Calculated properties

Formula	Symmetry	Case	Theory	Volume [Å³/atom]
orthorhombic Ta₅Rh	Cmmm, no. 65	uniaxial strain ∥ [100]: +3%	r2SCAN	17
Hf3NiO	Cmcm	-	r2SCAN	15
monoclinic Ta₄MoRuC₂N₄	Cm, no. 8	+1.5% (001) biaxial strain	PBEsol	11
monoclinic CaPdGa	P2₁/c, no. 14	-	HSE06	21